Computed values

chalcopyrite CdSnP2 [I-42d], +1.8% shear strain between [110] and [001] by HSE06 => computed band gap 1.18 eV [experimental value: unstrained CdSnP2 (chalcopyrite, I-42d): band gap = 1.17 eV (direct, lowest interband transition A)]
RbLiCuAs [#11], +1% equibiaxial strain in (001) by GW (G₀W₀@HSE06) => computed band gap 1.31 eV